W2NiCuAl4 (P4/mmm), (001) plane strained biaxially by +1.6%
functional: PET-OMat-S (machine-learned potential)
volume per atom: 14.5 Å3/atom

SnPbZrNbO6 (Imm2)
functional: optB88-vdW
density of states within about 0.2 eV of the Fermi energy: 0.252 states/eV per atom

LaYNb2O8 (C2)
functional: MACE-MPA-0 (machine-learned potential)
volume per atom: 13.6 Å3/atom

HfZrTiO6 (Imm2)
functional: DFT (PBE)
volume per atom: 10.6 Å3/atom

Ta2WTiSi4 (Pmm2)
functional: DFT (PBEsol)
volume per atom: 15.1 Å3/atom

Nb5Al2C3 (R-3m)
functional: DFT (PBE)
E_form: -0.59 eV atom⁻¹

PF4Cl (P4/nmm)
functional: DFT (PBE)
density ρ: 2.233 g/cc
mean nearest-neighbour (NN) spacing: 1.776 Å
cell length a: 6.341 Å
unit-cell edge length c: 5.267 Å
mean distance between the chlorine site and the 20 closest atoms: 3.396 Å

MoSn2Se6 (C2/m), in the unit cell of MoSn2S6
functional: DFT-LDA
net magnetic moment μ: 0.00 μB per atom